Calculated properties

At the DFT-r2SCAN level, the (11-1) surface of CaMnZnP2 (P2/m) shows a valence band maximum below the vacuum level of 4.09 eV.